Simulation summary

When Cs2HfF6 [P-3m1] is calculated with r²SCAN0, the magnetic moment per atom is 0.00 μ_B/atom.
When Cu3(PO4)2 [P-1] is calculated with r²SCAN, the crystal density is 4.44 g/cc, the energy above the convex hull of competing phases is -14 meV/atom and the cohesive energy of the solid is 4.84 eV atom⁻¹.
We ran r²SCAN+U on Ra2FeO3I [P4/nmm] and found that its magnetic moment per atom is 0.00 μ_B/atom.
When Pr2Si [R-3m] is calculated with r²SCAN, the volume is 33.7 Å3/atom.
We ran rev-vdW-DF2 on BiAuS2 [C2/m] and found that its magnetic moment per atom is 0.00 μ_B/atom.
When VB2 [P6_3/mmc] is calculated with PBE, the crystal density is 4.81 g/cc, the cohesive energy of the solid is 6.61 eV atom⁻¹ and the Fermi-level density of states is 0.20 per eV per atom. Experiment gives VB2 (P6/mmm) a density of 5.05 g/cm³ and a cohesive energy of 438.2 kcal/mol (derived from formation enthalpy at 298 K).
We ran r²SCAN on NiBe3 [Fm-3m] and found that its compression modulus is 160 GPa.
We ran r²SCAN+U fit to orders, mean field on Bi2CoMnO6 [R3] and found that its mean-field estimate of the Curie point from Jij fitted to spin-configuration energies is 230 K.